Task: estimate the HSE06 result for Cu incorporated on the Hf sublattice in monoclinic hafnium(IV) oxide (charge +1, spin 1, about C1 symmetry, nucleus: Hf with 7 O at 2.03 to 2.32 Å, 2.32 Å from the atom with the most spin) (remark: hardly checked against measurements for such a metal; a lower, rearranged state exists; the ground state is unsure; the isotropic part lacks core polarization).
Answer: ¹⁷⁷Hf isotropic hyperfine parameter a_iso -15.7 MHz and ¹⁷⁷Hf anisotropic hyperfine parameter b (A∥ = a + 2b) 0.33 MHz